Computed values

HSE06 gives the point defect Ga_Al in AlB₂P₃ (#25) (1 in 8) (remark: doubtful: the cell isn't fully relaxed) a substitution energy of 0.23 eV.

PBEsol gives a (001) film of RhMg₂Ca₈ (about 13 Å thick (on the ordered crystal's own axes), with Sr for the outermost Ca) a density of states within about 0.2 eV of the Fermi level of 0.988 states/eV per atom.

Stillinger-Weber (force field) predicts that Hg₂Cd₂SSe₃ (#38) has a bulk modulus of 55 GPa.

LDA gives the (101) facet of AlAg₄ (#87) (10.2 Å film) (remark: doubtful) a density of states within about 0.2 eV of the Fermi level of 0.346 states/eV per atom.